Simulation summary

WC predicts that Rh5PtNb2 (P4/mmm) (large pair separation) (remark: doubtful: the average over energy may be far from the value at the Fermi level itself, and can even change the other way) has a density of states within about 0.4 eV of the Fermi level of 0.603 states/eV per atom.

r²SCAN+D3(BJ) predicts that Pd3Au8 (C2/m) has a density of states within about 0.4 eV of the Fermi level of 0.282 states/eV per atom.

r²SCAN-L predicts that Ta6Hf2Si3Ge (C2) has a density of states within about 0.4 eV of the Fermi level of 0.551 states/eV per atom.

DFT (r2SCAN) predicts that As_Si (6-fold site) in Ni12Zr2Si7 (P-3) (1 out of 14) has a density of states within about 0.4 eV of the Fermi level of 0.519 states/eV per atom.

DFT (r2SCAN) predicts that Sn8FeIr9 (Cm) (large pair separation) has a density of states within about 0.4 eV of the Fermi level of 0.440 states/eV per atom, a spin polarisation near the Fermi level of -7.71 %, a net spin moment of the cell of 8.155 μB, a largest spin moment on one atom of 3.514 μB and an interaction energy of the pair (negative for attraction) of 0.028 eV.

HSE12s predicts that Pt_Pd in Zn2Pd2Ca (P4/mbm) (1 out of 12) has a density of states within about 0.4 eV of the Fermi level of 0.289 states/eV per atom.

BEEF-vdW predicts that Zn_Ga (q = 0) in Ga3ZnZr2 (R-3m) (periodic cell with 24 atoms) has a density of states within about 0.4 eV of the Fermi level of 0.527 states/eV per atom.

DFT-PBEsol gives V_Hf (q = 0) (site 2 of 2) in ordered Hf0.6Zr0.4C (I4/mmm) (periodic cell with 50 atoms) a density of states within about 0.4 eV of the Fermi level of 0.236 states/eV per atom.

r²SCAN+SOC predicts that Hf3SSe3Te2 (P3m1) has a density of states within about 0.4 eV of the Fermi level of 0.172 states/eV per atom.

r²SCAN-L gives S_Nb (q = 0) (site 1 of 2) in InNb6S8 (P3) (periodic cell with 30 atoms) a density of states within about 0.4 eV of the Fermi level of 0.333 states/eV per atom.

hybrid DFT (HSE06) predicts that In_Sn (site 1 of 2) in Sn6Ru4Y (I-42m) (1 out of 18) has a density of states within about 0.4 eV of the Fermi level of 0.504 states/eV per atom.

DFT (r2SCAN) gives V_Ru (q = 0) (8-fold site) in Al3Cu2Ir2Ru3 (P-1) (periodic cell with 30 atoms) a density of states within about 0.4 eV of the Fermi level of 0.806 states/eV per atom.

hybrid DFT (HSE06) gives NiZrGe (Pnma) a density of states within about 0.4 eV of the Fermi level of 0.237 states/eV per atom.

DFT-PBEsol predicts that W_Nb in Nb4Sr3O12 (Im-3) (1 out of 8) has a density of states within about 0.4 eV of the Fermi level of 0.195 states/eV per atom.

DFT (r2SCAN) gives a neutral vanadium-on-iron antisite defect (site 2 of 6) in IrFe14V (Cmmm) (periodic cell with 32 atoms) (remark: doubtful) a density of states within about 0.4 eV of the Fermi level of 0.542 states/eV per atom, a spin polarisation near the Fermi level of -30.22 %, a net spin moment of the cell of 64.66 μB and a largest spin moment on one atom of 2.801 μB.

hybrid DFT (HSE06) predicts that V_Ru (q = 0) (next to 6 Ru, 6 Ti and 2 Zn) in ZnRu6Ti5 (Immm) (periodic cell with 24 atoms) has a density of states within about 0.4 eV of the Fermi level of 0.351 states/eV per atom.

BEEF-vdW gives Cd_Ni (site 2 of 2) in Ni2MgSbO6 (R3) (1 out of 8) a density of states within about 0.4 eV of the Fermi level of 0.226 states/eV per atom, a spin polarisation near the Fermi level of 77.90 %, a net spin moment of the cell of 10 μB and a largest spin moment on one atom of 1.377 μB.

DFT (r2SCAN) gives V_La (q = 0) (next to 2 Bi, 1 Co, 4 La and 3 Sn) in BiSnCoLa4 (P2_1/m) (periodic cell with 28 atoms) a density of states within about 0.4 eV of the Fermi level of 0.536 states/eV per atom.

DFT (LDA) predicts that Al3Au2Y3 (P31m) has a density of states within about 0.4 eV of the Fermi level of 0.661 states/eV per atom.

r²SCAN-L gives Sr_La (q = 0) (site 3 of 3) in Au4La3Sr (P4/mmm) (periodic cell with 32 atoms) a density of states within about 0.4 eV of the Fermi level of 0.793 states/eV per atom.

DFT-PBEsol gives Au_Pd (site 1 of 2) in InPd2 (Pnma) (1 out of 16) a density of states within about 0.4 eV of the Fermi level of 0.374 states/eV per atom.

TM gives A15 niobium-germanium a density of states within about 0.4 eV of the Fermi level of 1.095 states/eV per atom.

DFT-PBEsol gives B_C in MoVC (Pca2_1) (1 out of 8) a density of states within about 0.4 eV of the Fermi level of 0.535 states/eV per atom.

rVV10 gives a neutral F vacancy (site 3 of 6) in AuSb2F12 (P-1) (30-atom cell) (remark: doubtful: a missing or small moment may come from starting with too little spin, or none) a density of states within about 0.4 eV of the Fermi level of 0.209 states/eV per atom.